transition-state theory on HSE06-D3(BJ)//r²SCAN+rVV10 gives the reaction O-[C8H11O2Si]* + HfCl4 → O-HfCl3* + [C8H11O2Si]Cl at a full inhibitor layer of trimethoxy(phenyl)silane (bound by SiPh(OMe)3 + H* → SiC8H11O2* + CH4O; 2.1 per nm²), less one molecule per cell, on amorphous SiO2 surface with an OH density of 4.1 nm⁻² (in-plane cell area 1.45 nm², pressure of the gas 10 Pa) (remark: not checked against measurements; one patch of a glass that a learned potential made; the reference layer relaxed to a lower form; the slab has a lower form; with estimated vibrations) a log10 of the rate constant of the reaction from the adsorbed state in s⁻¹ (250 °C) of -10.9.
r2SCAN gives N occupying the oxygen site in underdense a-InGaZnO4 (ρ = 5.24 g cm⁻³) (O site, bond lengths before defect formation: 1.91 Å to Ga, 1.95 Å to Zn, 2.17 Å to In, ε_F at CBM, vs. ½N2 and ½O2) (remark: a learned potential made the glass; not checked against measurements, and a related check on crystals missed; one site in one model; the holes would rather be in the valence band) a formation energy (charge +1) of 6.14 eV.